Calculated properties

Within harmonic transition-state theory on r2SCAN+rVV10//rev-vdW-DF2, RhI2* -> RhI* + I* on RhSi(011) with the MnP structure, Si-terminated, in the b < a < c setting (remark: the same calculation in rev-vdW-DF2 missed its lab check on barriers) is found to have a log10 kf(200 °C) in s⁻¹ of 8.2, a log10 kf(300 °C) in s⁻¹ of 9.0, a log10 kf(400 °C) in s⁻¹ of 9.5 and a log10 of the backward rate constant in site⁻¹ s⁻¹ at 300 °C and unit coverages of 11.8.
Within r2SCAN+rVV10, polar orthorhombic (Pca21) ZrO2 with Sc on 6.25% of the cation sites and compensating vacancies on 1.56% of the O sites (film orientation (111), biaxial strain +2%, alloy model: one Zr30Sc2O63 SQS, domain state: single, tensor axes: 1 = long axis, 3 = P direction from the fluorite reference) (remark: not checked against measurements) is found to have a second-order elastic constant C11 of 293 GPa, a second-order elastic constant C22 of 365 GPa, a second-order elastic constant C33 of 372 GPa, a second-order elastic constant C23 of 115 GPa, a second-order elastic constant C13 of 80 GPa and a second-order elastic constant C12 of 107 GPa.
A Sb-on-Si substitution in 4H-SiC (4H polytype, Si(h) site, q = +1, no phonon-carrier scattering, defect concentration 1×10²⁰ cm⁻³) was studied in HSE06 (partly with r2SCAN force constants) + T-matrix and Boltzmann transport (remark: the same calculation in r2SCAN missed its lab check on dopants that give free carriers; the defect's scattering is probably a little low; from a small supercell, whose images affect the defect strongly), where its avg. phonon-defect scattering rate (ΔIFC only, f = 2 THz) equals 0.012 ns⁻¹, its avg. phonon-defect scattering rate (ΔIFC only, f = 3 THz) equals 0.080 ns⁻¹, its avg. phonon-defect scattering rate (ΔIFC only, f = 4 THz) equals 0.34 ns⁻¹, its avg. phonon-defect scattering rate (ΔIFC only, f = 6 THz) equals 3.2 ns⁻¹, its avg. phonon-defect scattering rate (ΔIFC only, f = 8 THz) equals 28 ns⁻¹ and its avg. phonon-defect scattering rate (ΔIFC only, f = 12 THz) equals 18 ns⁻¹.
Decohesion at a (0001) layer of aluminum atoms substituting for ruthenium in hexagonal Ru [P63/mmc, no. 194] (aluminum sheet concentration 3.95/nm², equivalent to 1 in every 4 primitive planar cells, neutral supercell, split at an interlayer distance of 2.13 Å) was studied in r2SCAN meta-GGA, where its normal traction Tn at rigid opening δ = 0.25 Å equals 30.2 GPa, its normal traction Tn at rigid opening δ = 0.45 Å equals 35.9 GPa, its normal traction Tn at rigid opening δ = 0.53 Å equals 36.2 GPa, its normal traction Tn at rigid opening δ = 0.65 Å equals 35.5 GPa, its normal traction Tn at rigid opening δ = 0.9 Å equals 31.0 GPa and its normal traction Tn at rigid opening δ = 1.4 Å equals 19.1 GPa.
Within transition-state theory on r2SCAN+rVV10, Mo(CO)6 adsorbed on a full inhibitor layer of benzotriazole (bound by benzotriazole + OH* → C6H4N3* + H2O; 2.1 per nm²), less one molecule per cell, on a-SiO2 (4.1 OH/nm²) (surface cell area 1.45 nm²) (remark: not checked against measurements; one patch of a glass that a learned potential made; the reference layer relaxed to a lower form; the slab has a lower form; with estimated vibrations) is found to have a kB T² d ln k_des/dT for molecular desorption at 250 °C of 0.47 eV, a log10 of the frequency factor for molecular desorption in s⁻¹ at 250 °C of 16.4, a log10 of the rate coefficient for molecular desorption in s⁻¹ at 150 °C of 10.8, a log10 of the rate coefficient for molecular desorption in s⁻¹ at 250 °C of 11.9 and a log10 of the rate coefficient for molecular desorption in s⁻¹ at 350 °C of 12.6.
The band of the symmetric N-C stretch of CH3 bonded to N (mixed with the rock of CH3 bonded to N; 2 modes per cell) at the reacting site after the step N-H* + SiMe2(NMe2)2 → N-SiMe(NMe2)2* + CH4 on (0001)-oriented β-Si3N4 with 6.0 NH2 and 6.0 NH surface species per nm² (1.5 nm² surface cell) was studied in r2SCAN+rVV10 (remark: such values missed their lab check in r2SCAN+rVV10; the product may have lower forms), where its harmonic frequency ω of the band's lowest-frequency mode equals 992 1/cm, its highest harmonic normal-mode frequency within the band equals 1007 1/cm, its harmonic frequency (E ⊥ surface) equals 1007 1/cm and its harmonic wavenumber ν̃ probed by an in-plane electric field equals 995 1/cm.
Within r2SCAN meta-GGA, an In atom (bonded to 5 O at 2.07 to 2.24 Å) in amorphous InGaZnO4 (cooled at 3 K/ps) (defect-free, quenched sample 1) (remark: such values missed their lab check, which had only other elements; a learned potential made the glass) is found to have a ¹¹⁵In quadrupolar coupling constant C_Q of -145 MHz and an asymmetry parameter η of the electric field gradient tensor of 0.59.
An O atom (bonded to H and N) of gaseous nitric acid (HNO3) (single molecule in vacuum) was studied in RPBE ΔSCF on r2SCAN+rVV10 geometries, where its oxygen 1s ionisation energy referred to the vacuum level and calibrated against one measured line equals 540.98 eV and its EB(O 1s) − EB(O 1s of O bonded to 2 H in gas-phase H2O) equals 1.08 eV.
The reaction Si-N + H2O → Si-OH + H-N of one molecule with one Si-N bond in Si2N2O (amorphous) (for one 1.88 Å Si–N bond chosen for its low-energy transition state, attacked Si coordinated by 4 N, leaving N by 3 Si, Si–N–Si angles 89° and 156° to that bond) was studied in r2SCAN+rVV10 (remark: not checked against measurements; a learned potential made the glass), where its E(pre-reaction complex) − E(empty glass) − E(free molecule) equals -0.09 eV.
a shorted MIM structure with iridium-terminated IrAl(001) plates and a (001)-oriented P4mm PbTiO3 insulator (17-cation-layer film, PbO termination, CsCl-structured IrAl strained to the film lattice, abrupt monodomain model) was studied in r2SCAN+rVV10 (remark: not checked against measurements; the electrode is strained by up to 8.3%; sensitive to the k-mesh), where its D (mid-film) equals 92.2 μC/cm2.
Within DFT-LDA, SrTiO3 perovskite with 1 W on Ti sites and 1 strontium vacancy per 8 f.u. (lowest arrangement found, stress-free, space group R3, pseudocubic axes a ≤ b ≤ c) (remark: not checked against measurements; the cell is polar, so this may be a frozen ferroelectric's response; omits the quantum motion that keeps real SrTiO3 non-polar; includes local shifts around the defects) is found to have an ionic polarization calculated from formal charges of 11.4 μC/cm2.
the reaction Ta(CH3C(CH2)(CH3)N)* → Ta* + CH3C(CH2)(CH3)N* on N-terminated ε-TaN(10-11) was studied in optB88-vdW//rev-vdW-DF2 (remark: the same calculation in rev-vdW-DF2 missed its lab check), where its reaction barrier measured from the adsorbed reactant equals 1.14 eV.